DFT results

[rev-vdW-DF2] HCOOH on ruthenium(0001) with a Me-amd precoverage of 3.1 per nm², 1.59 nm² cell, Me-amd: N,N'-dimethylacetamidinate: longest O-C bond length in the adsorbate = 1.33 Å, C–H bond length in the adsorbate = 1.12 Å, O–H bond length in the adsorbate = 1.02 Å